DFT results

* 180° polarization domain wall on the (010) plane of orthorhombic ZrO2 (space group No. 29, Pca2_1), with the tetragonal pattern reversed and the polar layers in register, which is locally Pbca, at +2% biaxial strain across the polar axis: DFT (PBEsol) (remark: not checked against measurements) DW energy 25 mJ/m², barrier for the whole domain wall to move one step, with oxygen crossing the cation plane 205.8 mJ/m², change in polarisation across the wall, with O crossing the cation plane 139.0 μC/cm2
* 180° polarization domain wall on the (010) plane of orthorhombic Hf0.5Zr0.5O2 (space group No. 29, Pca2_1), with the tetragonal pattern kept and the polar layers in register, cations ordered in planes that alternate along c, at -1% biaxial strain across the polar axis: LDA on r2SCAN+rVV10 geometries (remark: not checked against measurements) DW energy 428 mJ/m², wall-migration barrier for the entire wall advancing one step, each O staying in its own cation tetrahedron 8.7 mJ/m²
* 180° polarization domain wall on the (100) plane of orthorhombic HfO2 (space group No. 29, Pca2_1), with the tetragonal pattern kept and the polar layers shifted by half a cell, at -3% biaxial strain across the polar axis: LDA on r2SCAN+rVV10 geometries (remark: not checked against measurements) DW energy 620.8 mJ/m², wall-migration barrier for the entire wall advancing one step, each O staying in its own cation tetrahedron 40.4 mJ/m²
* the 180° domain wall on (10-10) in wurtzite BeO, the zigzag inversion boundary IDB*, at +2% biaxial strain across the polar axis: DFT (PBEsol) (remark: not checked against measurements) DW energy 202.8 mJ/m², barrier to domain-wall propagation by one step, whole wall moving together 431.9 mJ/m², difference in polarization between the domains on either side of the wall 235.9 μC/cm2
* wurtzite ZnO, 180° domain wall, (31-40) wall plane, an IDB* with a kink every 3½ cells, whose step moves those kinks, at +3% biaxial strain across the polar axis: DFT (PBEsol) (remark: not checked against measurements) DW energy 142.9 mJ/m², barrier to domain-wall propagation by one step, whole wall moving together 40.0 mJ/m², difference in polarization between the domains on either side of the wall 145.6 μC/cm2
* wurtzite Al0.833Zn0.083Ti0.083N, 180° domain wall, (10-10) wall plane, the zigzag inversion boundary IDB*, one random arrangement of 216 sites: HSE06 on r2SCAN+rVV10 geometries (remark: not checked against measurements) DW energy 223 mJ/m², mean Eb for domain wall motion by one step, wall kept flat 390 mJ/m²
* wurtzite AlN, 180° domain wall, (21-30) wall plane, an IDB* with a kink every 2½ cells, whose step moves those kinks, at -2% biaxial strain across the polar axis: HSE06 on r2SCAN+rVV10 geometries (remark: not checked against measurements) DW energy 310.7 mJ/m², barrier to domain-wall propagation by one step, whole wall moving together 244.0 mJ/m²
* 180° polarization domain wall on the (010) plane of orthorhombic Hf0.75Zr0.25O2 (space group No. 29, Pca2_1), with the tetragonal pattern reversed and the polar layers in register, which is locally Pbca, cations ordered with one Zr in each 12-atom cell: DFT (r2SCAN) (remark: not checked against measurements) DW energy -23.2 mJ/m², barrier for the whole domain wall to move one step, with oxygen crossing the cation plane 244.0 mJ/m², change in polarisation across the wall, with O crossing the cation plane 137.8 μC/cm2
* the 180° domain wall on (11-20) in wurtzite Al0.250Ga0.750N, the armchair inversion boundary, one random arrangement of 240 sites: r2SCAN+rVV10 (remark: not checked against measurements) DW energy 378 mJ/m², mean Eb for domain wall motion by one step, wall kept flat 340 mJ/m²